DFT results

We ran ωB97M-V/C-PCM//B3LYP-D4 on splitting of Si(CH3)(OH)2–OSi(OH)3 (a cluster mimicking low-k organosilica) at the Si–O bond by H2PO4⁻ under aqueous conditions (associative attack at 1 molar etchant, with 3 more water molecules included explicitly) (remark: this method missed its lab check) and found that its ΔG_RC relative to isolated reactants (T = 25 °C) is -22.0 kJ mol⁻¹, its G_rel of the 1st TS (forming Si–O bond, 25 °C, zero at separated reactants) is 40.9 kJ mol⁻¹, its G_rel of the intermediate (adduct, 25 °C, separated reactants as reference) is 38.7 kJ mol⁻¹, its Gibbs free energy of TS2 (Si–O bond cleavage with H transfer) relative to the separated reactants at 25 °C is 68.6 kJ mol⁻¹ and its Gibbs free energy of the product complex relative to the separated reactants at 25 °C is -7.6 kJ mol⁻¹.

We ran LC-ωPBE-D3(BJ)/SMD//B3LYP-D4 on acid hydrolysis of the In–N bond in the InN cluster model In(OH)2(H2O)-NHIn(OH)2(H2O) by aqueous H3O⁺ (extra explicit H2O: 3, etchant: 1 mol/L, reaction type: hydrolysis) (remark: this method missed its lab check; includes the metal's uptake of water; the metal may hold too few waters; forms with a further bridge, which can be much lower, were left out) and found that its ΔG_RC relative to isolated reactants (T = 25 °C) is -77.3 kJ mol⁻¹, its ΔG(TS) relative to separated reactants (In–N bond breaking, H transfer, 25 °C) is 6.4 kJ mol⁻¹ and its Gibbs free energy of the product complex relative to the separated reactants at 25 °C is -91.6 kJ mol⁻¹.

When the cleavage of the Si–H bond in SiH(SiH3)(OH)-H (Si cluster model) by aqueous OH⁻ (associative attack at 1 molar etchant, with 3 more water molecules included explicitly) is calculated with r2SCAN-D4/SMD//B3LYP-D4 (remark: this method missed its lab check), the ΔG_RC relative to isolated reactants (T = 25 °C) is -19.4 kJ mol⁻¹, the G_rel of the 1st TS (forming Si–O bond, 25 °C, zero at separated reactants) is 34.2 kJ mol⁻¹, the free-energy difference at 25 °C (first intermediate, an adduct, minus separated reactants) is 15.4 kJ mol⁻¹, the Gibbs free energy change ΔG on going from the separated reactants to the second TS (Si–H scission) at 25 °C is 28.8 kJ mol⁻¹, the Gibbs free energy change at 25 °C from the separated reactants to the second intermediate, with the bond broken and a new group bonded to the central atom is 2.2 kJ mol⁻¹ and the Gibbs free energy of the product complex relative to the separated reactants at 25 °C is -91.1 kJ mol⁻¹.

We ran LC-ωPBE-D3(BJ)/SMD//B3LYP-D4 on the aqueous cleavage of the Si-O bond of Si(OH)3-OC(O)CH3 (a cluster model of deposited SiO2) by F⁻ (associative attack at 1 molar etchant, with 3 more water molecules included explicitly) (remark: this method missed its lab check) and found that its ΔG_RC relative to isolated reactants (T = 25 °C) is 11.0 kJ mol⁻¹, its G_rel of the 1st TS (forming Si–F bond, 25 °C, zero at separated reactants) is 35.7 kJ mol⁻¹, its G_rel of the intermediate (adduct, 25 °C, separated reactants as reference) is -0.2 kJ mol⁻¹, its Gibbs free energy change ΔG on going from the separated reactants to the second TS (Si–O scission) at 25 °C is 6.2 kJ mol⁻¹ and its Gibbs free energy of the product complex relative to the separated reactants at 25 °C is -14.5 kJ mol⁻¹.

When Si–Si bond breaking by HF attack on SiH2(SiH3)-SiH3 in water (cluster model for Si) (with 4 extra water molecules treated explicitly, 1 mol L⁻¹ etchant, direct pathway involving no adduct) is calculated with PBE0-D3(BJ)/SMD//B3LYP-D4 (remark: this method missed its lab check), the ΔG_RC relative to isolated reactants (T = 25 °C) is 30.0 kJ mol⁻¹, the G(TS) − G(separated reactants) at 25 °C for forming Si-F, breaking Si-Si and transferring 3 H is 112.5 kJ mol⁻¹ and the Gibbs free energy of the product complex relative to the separated reactants at 25 °C is -17.5 kJ mol⁻¹.

When the wet-etch step in which aqueous F⁻ breaks the Ge-Si bond of the SiGe cluster model Ge(OH)F2-SiH3 (associative attack at 1 molar etchant, with 3 more water molecules included explicitly) is calculated with PBE0-D3(BJ)/SMD//B3LYP-D4 (remark: this method missed its lab check), the ΔG_RC relative to isolated reactants (T = 25 °C) is 21.7 kJ mol⁻¹, the G_rel of the intermediate (adduct, 25 °C, separated reactants as reference) is 1.4 kJ mol⁻¹, the Gibbs energy of the second transition state relative to the separated reactants (Ge-O forms, Ge-Si breaks and H transfer, 25 °C) is 150.1 kJ/mol and the Gibbs free energy of the product complex relative to the separated reactants at 25 °C is -11.7 kJ mol⁻¹.

We ran ωB97M-V/SMD//B3LYP-D4 on the Si-O bond-breaking step in wet etching of Al silicate by aqueous HF plus H3O⁺ (cluster model Si(OH)3-OAl(OH)2(H2O)) (reactants plus 3 explicit H2O, preformed etchant complex conc. 1 M, associative mechanism) (remark: this method missed its lab check; includes the metal's uptake of water; the metal may hold too few waters; forms with a further bridge, which can be much lower, were left out) and found that its ΔG_RC relative to isolated reactants (T = 25 °C) is -69.2 kJ mol⁻¹, its G_rel of the 1st TS (forming Si–F bond, 25 °C, zero at separated reactants) is -19.4 kJ mol⁻¹, its free-energy difference at 25 °C (first intermediate, an adduct, minus separated reactants) is -28.9 kJ mol⁻¹, its ΔG‡ of TS2 (2 H transfers) measured from the separated reactants at 25 °C is -10.5 kJ mol⁻¹, its relative Gibbs energy of the adduct INT2 (25 °C, separated reactants as zero) is -52.4 kJ mol⁻¹ and its free energy at 25 °C of the third activated complex (cleavage of the Si-O bond) with the separated reactants taken as zero is -22.9 kJ mol⁻¹.

We ran LC-ωPBE-D3(BJ)/SMD//B3LYP-D4 on the aqueous cleavage of the In-As bond of In(OH)2(H2O)-AsH2 (a cluster model of InAs) by acid hydrolysis with H3O⁺ (1 further explicit water, etchant at 1 mol/L, hydrolysis) (remark: this method missed its lab check; includes the metal's uptake of water; the metal may hold too few waters; with so few waters the separated reactants lie too high, so the etchant seems too reactive) and found that its ΔG_RC relative to isolated reactants (T = 25 °C) is -53.0 kJ mol⁻¹, its G(TS1) − G(separated reactants), 3 H transfers, 25 °C is 42.9 kJ mol⁻¹, its Gibbs free energy of the intermediate (bond intact, no new ligand other than water on the metal) relative to the separated reactants at 25 °C is -20.9 kJ mol⁻¹ and its Gibbs free energy of the product complex relative to the separated reactants at 25 °C is 0.8 kJ mol⁻¹.

When acid hydrolysis of the In–Sb bond in the InSb cluster model In(OH)2(H2O)-SbH2 by aqueous H3O⁺ (extra explicit H2O: 3, etchant: 1 mol/L, reaction type: hydrolysis) is calculated with LC-ωPBE-D3(BJ)/SMD//B3LYP-D4 (remark: this method missed its lab check; includes the metal's uptake of water; the metal may hold too few waters), the ΔG_RC relative to isolated reactants (T = 25 °C) is -36.8 kJ mol⁻¹, the Gibbs free energy of the intermediate (bond intact, no new ligand other than water on the metal) relative to the separated reactants at 25 °C is 22.4 kJ mol⁻¹, the Gibbs free energy change ΔG on going from the separated reactants to the second TS (In–Sb scission) at 25 °C is 39.0 kJ mol⁻¹ and the Gibbs free energy of the product complex relative to the separated reactants at 25 °C is 15.3 kJ mol⁻¹.

When the aqueous cleavage of the Sc-O bond of ScF2(H2O)-OSc(OH)2(H2O) (a cluster model of Sc2O3) by HF (3 further explicit waters, etchant at 1 mol/L, a path on which the metal first binds the new group) is calculated with ωB97M-V/SMD//B3LYP-D4 (remark: this method missed its lab check; includes the metal's uptake of water; the metal may hold too few waters; forms with a further bridge, which can be much lower, were left out), the ΔG_RC relative to isolated reactants (T = 25 °C) is -99.2 kJ mol⁻¹, the G_rel of the 1st TS (forming Sc–F bond, 25 °C, zero at separated reactants) is -82.1 kJ mol⁻¹, the Gibbs free energy change ΔG on going from the separated reactants to the second TS (Sc–O scission) at 25 °C is -90.6 kJ mol⁻¹ and the Gibbs free energy of the product complex relative to the separated reactants at 25 °C is -109.3 kJ mol⁻¹.

When the aqueous cleavage of the Si-H bond of SiH(NH2)2-H (a cluster model of hydrogen-rich nitride or polysilazane) by HF (3 further explicit waters, etchant at 1 mol/L, associative path) is calculated with ωB97M-V/C-PCM//B3LYP-D4 (remark: this method missed its lab check), the ΔG_RC relative to isolated reactants (T = 25 °C) is 13.1 kJ mol⁻¹, the G_rel of the 1st TS (forming Si–F bond, 25 °C, zero at separated reactants) is 23.6 kJ mol⁻¹, the free-energy difference at 25 °C (first intermediate, an adduct, minus separated reactants) is -43.4 kJ mol⁻¹, the ΔG(TS2) vs. separated reactants (Si–O formation, 2 H transfers, 25 °C) is 25.9 kJ mol⁻¹, the relative Gibbs energy of the adduct INT2 (25 °C, separated reactants as zero) is -70.1 kJ mol⁻¹ and the TS3 Gibbs energy relative to the reactant asymptote, Si-H rupture with H transfer, 25 °C is 18.1 kJ mol⁻¹.

When the aqueous cleavage of the Ge-Ge bond of GeH3-GeH3 (a cluster model of germanium) by water (helped by NH3) (with 3 extra water molecules treated explicitly, 1 mol L⁻¹ etchant, direct pathway involving no adduct) is calculated with PBE0-D3(BJ)/SMD//B3LYP-D4 (remark: this method missed its lab check), the ΔG_RC relative to isolated reactants (T = 25 °C) is 23.3 kJ mol⁻¹, the Gibbs free energy of TS1 (Ge–O formation, Ge–Ge cleavage and H transfer) relative to the separated reactants at 25 °C is 120.9 kJ mol⁻¹, the ΔG(INT) relative to isolated reactants (bond cleaved, new group on central atom, T = 25 °C) is 109.1 kJ mol⁻¹, the Gibbs free energy of the second transition state (H transfer) relative to the separated reactants at 25 °C is 127.5 kJ mol⁻¹ and the Gibbs free energy of the product complex relative to the separated reactants at 25 °C is 49.6 kJ mol⁻¹.